DFT results

With transition-state theory on HSE06-D3(BJ)//r²SCAN+rVV10 (no better than guessing on published processes), we obtain for the initial uptake of bis(ethylcyclopentadienyl)ruthenium after the inhibitor bis(dimethylamino)dimethylsilane (100 Pa; a layer with a one-molecule gap in each cell wherever it stays, which leaves SiOCH with none) on Cu2O(100) with 5.6 bridging OH per nm² (a model of copper's native oxide) versus methylated amorphous SiO2 (a model of SiOCH), with 2.8 Si-CH3 and 1.4 OH per nm² (precursor at 10 Pa) (remark: r2SCAN+rVV10 missed its lab check on sticking probabilities; first steps on ideal surfaces, not a film's selectivity; one patch of a glass that a learned potential made; the slab may have a lower form; this approach missed its lab check on selectivity; uptake on SiOCH may be too high; uptake on oxidised Cu is rough) a log10 of the uptake rate on oxidised Cu over that on SiOCH (250 °C) of 10.2 and a log10 of the uptake rate on oxidised Cu over that on SiOCH (350 °C) of 8.0.